First-principles data

CH₂-bridged OSG (SiCOH) with CH₂ at 25% of the bridging sites (modeled as Si₃₂C₁₆O₄₈H₃₂), one HF molecule, at one cell's bottleneck, in a ring of 7 Si and 7 O atoms, centred 2.42 Å from the nearest atom of the undisturbed glass, closest contact H to O 1.59 Å | r2SCAN+rVV10 (remark: the glass is a bond-switching model) | hop length d over the migration barrier: 3.6 angstrom | maximum net host-atom displacement Δr_max for the jump: 0.2 angstrom | hopping barrier for that one jump from its shallower minimum, using coarser settings: 0.15 eV | single-hop migration barrier from the deeper site (coarser settings): 0.19 eV
H/Si(100)-(2×1) at one H per dimer atom, Si2Cl6 adsorbed, 1.18 nm² cell | HSE06-D3(BJ)//r2SCAN+rVV10 (remark: not checked against measurements) | non-dissociative adsorption energy (negative if bound): -0.70 eV
decomposition CH₂C* → CHC* + H* over Si-terminated PtSi(011), indexed with b < a < c | rev-vdW-DF2 (remark: this method missed its lab check; the surface itself rearranges) | activation energy from the adsorbed reactant: 0.81 eV
O-deficient site (V_O) with 2 F added, close to the a-HfO₂/a-In₃GaZn₂O₈ interface, 0.5 Å into the amorphous In3GaZn2O8 from interface 2 | hybrid DFT (HSE06) (remark: one site in one model) | net magnetic moment (spin only) in charge state 0: 0.00 Bohr magnetons
isolated Ag⁰–Lu⁰ atom pair, lowest electronic state found, positive if the Lu end is positive | scalar-relativistic r2SCAN | μ at 0.9 Å separation: 4.56 D | μ at 1 Å separation: 4.62 D | μ at 1.1 Å separation: 4.64 D | μ at 1.2 Å separation: 4.55 D | μ at 1.3 Å separation: 4.41 D | μ at 1.4 Å separation: 2.37 D
the gas-phase reaction Ru(cyclo[CHCHCHCHN])(EtCp) + Si(NH2)4 → Ru(EtCp)(NH2) + Si(NH2)3(cyclo[NCHCHCHCH]), second reactant: a molecular model of an amino group; surface modeled: silicon nitride | ωB97X-D3(BJ) | internuclear separation of the reacting Ru–N bond in the first reactant: 2.18 angstrom | Mayer bond order in reactant 1 of the Ru–N bond involved in the reaction: 0.42 | Ru Hirshfeld charge (first reactant): 0.31 e | length of the reacting Si–N bond in the second reactant: 1.72 angstrom | BO_Mayer(Si–N) of the reacting bond in reactant 2: 1.18 | q_Hirshfeld(Si) in reactant 2: 0.46 e
formation of H₂O and GeH(OH)(SiH₃)₂ from H₂O₂ and GeH₂(SiH₃)₂ in aqueous solution, undissociated molecules at 1 mol/L in pure water, no explicit solvent | ωB97M-V/C-PCM//B3LYP-D4 (remark: checked against only a few measurements) | Gibbs free energy of reaction at 25 °C: -339.3 kJ mol⁻¹
hydroxylated monoclinic ZrO2(-111), with 4.5 bridging OH per nm², reaction O-H* + MoO2Cl2 → O-MoO2Cl* + HCl at a full inhibitor layer of bis(dimethylamino)dimethylsilane (bound by SiMe2(NMe2)2 + H* → SiC4H12N* + C2H7N; 2.3 per nm²), 1.33 nm² cell, gas at 10 Pa | transition-state theory on r2SCAN+rVV10 (remark: not checked against measurements; an unconfirmed saddle; other bonds change too; the reference layer relaxed to a lower form; with estimated vibrations) | log10(r_net / s⁻¹) per site at 250 °C, competing reactions neglected: -16.0 | log10(r_net / s⁻¹) per site at 400 °C, competing reactions neglected: -12.8 | log10(r_net / s⁻¹) per site at 550 °C, competing reactions neglected: -10.7
the gas-phase oxidative addition RhCl(PF3) + H2 → RhH2Cl(PF3) | collision theory for hard spheres 5 Å across (remark: not checked against measurements; no saddle was found, and the real rate may be far lower; one step's saddle wasn't found in DFT; needs a change of spin, so may be far slower; may be far slower at low pressure) | upper limit on log10 of the high-pressure limiting rate coefficient in cm³ molecule⁻¹ s⁻¹ for the singlet channel at 100 °C: -8.8 | upper limit on log10 of the high-pressure limiting rate coefficient in cm³ molecule⁻¹ s⁻¹ for the singlet channel at 200 °C: -8.8 | upper limit on log10 of the high-pressure limiting rate coefficient in cm³ molecule⁻¹ s⁻¹ for the singlet channel at 300 °C: -8.7 | upper limit on log10 of the high-pressure limiting rate coefficient in cm³ molecule⁻¹ s⁻¹ for the singlet channel at 400 °C: -8.7
a free-standing (011) film of 12 cation layers cut from polar orthorhombic (Pca21) Hf0.5Zr0.5O2, polar axis c, Hf and Zr in alternate planes, with 3 H2O taken up on each face and 1 × (H⁺ taken off on the positive face and H⁺ added on the negative face) per 37 Å² cell | r2SCAN+rVV10 (remark: not checked against measurements) | ECoN in cation layer 7 (numbered from the positive face of the polarization): 6.8 | ECoN in cation layer 8 (numbered from the positive face of the polarization): 6.8 | ECoN in cation layer 9 (numbered from the positive face of the polarization): 6.8 | ECoN in cation layer 10 (numbered from the positive face of the polarization): 6.7 | ECoN in cation layer 11 (numbered from the positive face of the polarization): 6.7 | ECoN in cation layer 12 (numbered from the positive face of the polarization): 6.3
gaseous SnCl3(OiPr)⁺, doublet, cation of: trichloro(isopropoxo)tin | ωB97X-D3(BJ) (remark: the ion is at best metastable) | shortest distance from the central tin atom to a ligand chlorine atom: 2.237 angstrom | largest Sn–Cl separation between centre and ligand: 2.253 angstrom | distance between the tin and oxygen atoms: 2.095 angstrom | minimum bond angle θ(Cl–Sn–Cl): 116 ° | maximum Cl–Sn–Cl valence angle: 117 ° | smallest ∠(Cl–Sn–O): 100 °
elementary step CH₂C(O)CHC(CH₂)O* + * → CH₂C(O)CHC(CH)O* + H* on Ru(101̄1) | harmonic transition-state theory on optB88-vdW//rev-vdW-DF2 (remark: the same calculation in rev-vdW-DF2 missed its lab check on barriers) | log₁₀ of the forward rate constant kf (s⁻¹) at 200 °C: 4.5 | log₁₀ of the forward rate constant kf (s⁻¹) at 300 °C: 6.0 | log₁₀ of the forward rate constant kf (s⁻¹) at 400 °C: 7.1 | log10 of the reverse rate coefficient in s⁻¹ per surface site at 300 °C, for unit coverages of the reacting species: 7.0
isolated slab with 6 metal-atom layers built from bulk antipolar Pbca HfO₂ in the (100) orientation, indexed on a 10.0 × 5.2 × 5.0 Å cell, with 1 HF taken up on each face per 26 Å² cell | r2SCAN+rVV10 (remark: not checked against measurements) | tensile (+) or compressive (−) surface stress along the cell's 5.04 Å axis: -2.88 N/m | surface stress in the in-plane direction orthogonal to the 5.04 Å edge of the surface cell (positive values tensile): 0.16 N/m | shear surface stress abs(f12) (axis 1 along the 5.04 Å lattice vector): 0.01 N/m
surface reaction NH_ad → H_ad + N_ad on Mo(110) in the presence of 7.1 coadsorbed NH per nm², 1.12 nm² cell | harmonic transition-state theory on RPBE//rev-vdW-DF2 (remark: the layer has a lower arrangement that the search missed; the layer rearranges into a higher form than its reference, and a lower one may exist; the search may have missed a lower arrangement of the layer) | log10 of the reverse rate coefficient in s⁻¹ per surface site at 300 °C, for unit coverages of the reacting species: 1.3
the gas-phase dissociative ionization e⁻ + CF3SH → CF3S + H⁺ + 2 e⁻, parent molecule: trifluoromethanethiol | CCSD(T)//ωB97X-D3(BJ) (remark: not checked against measurements) | 0 K thermochemical limit for the reaction: 17.45 eV
gaseous ZrCp(OH), name: (cyclopentadienyl)(hydroxo)zirconium | ωB97X-D3(BJ) | Zr Hirshfeld charge: 0.38 e | Hirshfeld charge on the Cp ligand: -0.12 e | Hirshfeld charge on the hydroxyl group: -0.25 e | Hirshfeld Nα − Nβ for the Zr atom: 1.74 | Cp spin population (Hirshfeld): 0.23 | Hirshfeld spin population on the hydroxo ligand: 0.03